Within r2SCAN+rVV10, free-standing rs-MgO(110) (bulk space group Fm-3m, thickness of 10 cation layers) (2×2 surface unit cell, area 50 Å², H2O adsorbed on both sides, 7 on each) (remark: not checked against measurements) is found to have a ⟨M–OH⟩ bond length for surface OH shared by 2 metal centers of 2.00 Å, an average Bader charge on surface OH groups coordinated to 2 metal atoms of -0.80 e, a ⟨M–OH⟩ bond length for surface OH shared by 4 metal centers of 2.07 Å, an average Bader charge on surface OH groups coordinated to 4 metal atoms of -0.86 e and an average Bader charge of surface H2O not bonded to any cation of -0.02 e.